| Formula | Symmetry | Case | Method | Remark | Result |
|---|---|---|---|---|---|
| Lu5ScTaO12 | #1 | - | HSE06 hybrid DFT | doubtful: the average over energy may be far from the value at the Fermi level itself, and can even change the other way | density of states N(E) averaged over approximately E_F ± 0.4 eV 0.303 states/eV per atom |
| CsRbCdSnCl6 | #146 | - | r2SCAN meta-GGA | - | m_e* 0.36 m_e |
| elemental nitrogen | #20 | at 2 GPa | optB88-vdW | - | lowest zone-center optical phonon frequency (negative if imaginary) 60.70 cm^-1 |
| Y2MoAl3 | #166 | on the lattice of Sc2MoAl3 | DFT-LDA | - | computed energy band gap 0.00 eV |
| Sr2ScO3Cl | #129 | - | SevenNet-l3i5+D3(BJ) (machine-learned potential) | - | formation energy -3.15 eV atom⁻¹ |
| Zn2ScAl3O8 | #166 | - | PBEsol+U | - | mean atomic volume 9.8 Å³/atom |
| Pb3Ta2O8 | #166 | - | MACE-MPA-0 (machine-learned potential) | without LO-TO splitting | top zone-centre optical mode 839 cm^-1 |
| InVSe2 | #187 | - | DFT (PBEsol) | - | density of states N(E) averaged over approximately E_F ± 0.4 eV 0.525 states/eV per atom |
| BaCuSn2Ge | #107 | - | DFT (PBEsol) | - | transverse elastic wave velocity in the polycrystal 2.179 km s⁻¹; Debye temperature from elastic wave velocities 250.3 K |
| SiGe | P-6m2 | +0.5% biaxial strain in the (0001) plane | MACE-MPA-0 (machine-learned potential) | - | strain energy 0.611 meV/atom; average in-plane stress (tensile positive) 0.888 GPa |
| SnPtS2Se2 | #156 | - | r2SCAN+rVV10 | - | unit-cell edge length a 3.680 Å; c lattice constant 23.05 Å; ρ 6.584 g/cc; mean nearest-neighbour distance 2.532 Å |
| ordered Nb0.5Ta1.5Ru | #38 | - | SevenNet-l3i5 (machine-learned potential) | - | mean atomic volume 16.9 Å³/atom |
| ZnIn2HfO6 | #146 | - | r2SCAN+D3(BJ) | - | mean atomic volume 12.1 Å³/atom |
| VAu4 | #87 | - | MACE-MPA-0 (machine-learned potential) | not the ground state | mean atomic volume 17.2 Å³/atom |
| ordered VGe0.75Sn0.25 | #160 | - | r2SCAN meta-GGA | without LO-TO splitting | top zone-centre optical mode 308 cm^-1 |
| GaAl3P2Sb2 | #115 | +2% uniaxial strain along [001] | r2SCAN meta-GGA | - | unit-cell edge length a 4.095 Å; c lattice constant 11.79 Å; ρ 3.832 g/cc; mean nearest-neighbour distance 2.498 Å; shortest P–neighbor distance in the first coordination shell 2.431 Å; first-shell P bond distance (max.) 2.436 Å |